DFT results

Crystal & Space group & System & experimental value & Theory & Compression modulus [GPa] \\
\hline
defect chalcopyrite ZnAl$_2$Se$_4$ & - & on the lattice of CdAl2Se4 & ZnAl2Se4 (defect chalcopyrite, I-4): bulk modulus 43.7 GPa (second-order Birch-Murnaghan fit, high-pressure X-ray diffraction) & DFT-LDA & 34 \\
AlBP$_2$ & #156 & - & - & DFT (PBEsol) & 108 \\
rock-salt SrO & - & - & bulk modulus 88 GPa (rocksalt, adiabatic) & DFT (PBEsol) & 94 \\
SrPbSe$_2$ & #123 & - & - & DFT (PBEsol) & 49 \\
Sc2GaN3 & I4/mmm & - & - & PET-OMAD-S (machine-learned potential) & 204 \\
VZn$_3$ & #221 & at 8 GPa & - & PET-OMAD-S (machine-learned potential) & 170 \\
Hf4Si3GeS4 & I-42m & - & - & PET-OMAD-S (machine-learned potential) & 138 \\
Ti$_2$Pt$_2$GeSi & #115 & - & - & DFT (PBEsol) & 174 \\
O3-lithium cobalt dioxide & - & - & bulk modulus 149 GPa & DFT (PBEsol) & 160 \\
B2 OsAl & - & - & - & DFT (PBEsol) & 256 \\
zinc-blende GaAs & #216 & - & bulk modulus 77 GPa (zincblende) & DFT (PBEsol) & 69 \\
TiNbMoAl & #216 & - & - & DFT (PBEsol) & 176 \\
AlGaN$_2$ & #115 & - & - & DFT (PBEsol) & 196 \\
chalcopyrite CuAlTe$_2$ & - & - & - & PET-OMAD-S (machine-learned potential) & 56 \\
Li$_8$SeS$_3$ & #221 & - & - & PET-OMat-S (machine-learned potential) & 38 \\
B1 PbS & - & - & bulk modulus 62.8 GPa (rocksalt (B1)) & PET-OMAD-S (machine-learned potential) & 53 \\